We ran DD-RSH-CAM on interstitial P in Al4Sb3As [P-43m] (an ordered alloy) (remark: a lower state may be missing; the guest may have taken a host atom's site; a charge may not be stable; a further charge may be stable; this method missed its lab check) and found that its most positive stable charge state is 3 e.
We ran DD-PBE0 + transition-state theory with r²SCAN prefactors on amorphous indium tungsten oxide (In:W = 5:1 in atomic ratio) with interstitial hydrogen (averaged across samples) (remark: a learned potential made the glass; the activation energy is too high, to judge by measurements on In-Ga-Zn oxides) and found that its log₁₀(D / cm² s⁻¹) in charge state +1 at 100 °C is -19.0, its log₁₀(D / cm² s⁻¹) in charge state +1 at 200 °C is -15.2, its log₁₀(D / cm² s⁻¹) in charge state +1 at 300 °C is -12.8 and its log₁₀(D / cm² s⁻¹) in charge state +1 at 400 °C is -11.1.
When oxygen vacancy near the Al₂O₃/Si(001) interface (2.8 Å into the amorphous Al2O3 from interface 1, the upper (001) face of Si against Al2O3, total charge 0, reaction: the O vacancy + H2 → 2 H on its cations) is calculated with r2SCAN meta-GGA (remark: one path at one site in one model; not checked against measurements), the E_IS − E(site⁰) − E(H₂, gas) is 0.28 eV, the transition-state energy relative to the isolated neutral site and gas-phase H₂ is 0.98 eV and the final-state energy relative to the isolated neutral site and gas-phase H₂ is -0.90 eV.
When 2H-MoS₂ (P63/mmc) containing 2.3×10²¹ cm⁻³ substitutional F_S defects (6.25% of S sites) (bulk, supercell with neutral dopants, fixed undoped r2SCAN+rVV10 lattice, Wyckoff site symmetry m, spin-orbit coupling omitted) is calculated with LAK on r²SCAN+rVV10 geometries (remark: not checked against measurements; another form is close in energy, and other methods may prefer it), the dopant-induced VB edge shift (host-core reference) is -0.048 eV, the remaining spectral weight at the top of the valence band is 95 %, the F contribution to the valence band maximum is 0.6 %, the E_v(minority spin) − E_v(majority spin) is 0.047 eV, the ΔE_CBM (doped minus undoped, host cores aligned) is 0.000 eV and the unfolded spectral weight of the conduction band minimum is 84 %.
We ran r²SCAN with semicore states on an O atom (bonded to 1 In, 2 Ga and 1 Zn at 1.92 to 2.35 Å) in amorphous In-Ga-Zn oxide (In:Ga:Zn = 2:1:2) (defect-free, quenched sample 5) (remark: such values missed their lab check; a learned potential made the glass) and found that its ¹⁷O C_Q is 2.43 MHz.
When the Zr_{Ga} defect in cubic gallium(III) phosphide (charge -1, spin 1, about Td symmetry, nucleus: Ga with 4 P at 2.35 to 2.36 Å, 7.72 Å from the atom with the most spin, mean of 12 alike) is calculated with PBEsol on HSE06 geometries (remark: a mean over unlike nuclei or directions), the integrated spin magnetization in the atom's Voronoi volume is 0.004 electrons.
When initially bare In0.5Ga0.5As(110), after adsorbing 8.2 Cl per nm² (1.46 nm² cell) is calculated with r²SCAN+rVV10 (remark: a rebuilt layer, which a real surface needn't reach; the alloy is an ordered stand-in; this method missed its lab check on level shifts), the E_VBM − E_vac for the upper half of the slab is -6.13 eV and the conduction band minimum of the slab's upper half relative to vacuum is -5.15 eV.
We ran rev-vdW-DF2 on r²SCAN+rVV10 geometries on the reaction As-As + HF → As-F + H-As of one molecule with one As-As bond in a-As₂Se₃ (one bond, 2.57 Å, low-TS site, attacked As: 2 Se, 1 As, leaving As: 2 Se, 1 As, at 93° and 104° to the bond) (remark: barely checked against measurements; a learned potential made the glass; other bonds change too; probably about 0.2 eV too low, to judge by coupled cluster on molecules; the highest of 2 saddles) and found that its TS energy (relative to the isolated molecule and bare glass) is 0.64 eV and its activation barrier ΔE‡ referenced to the molecule's most stable precursor state at the bond is 0.95 eV.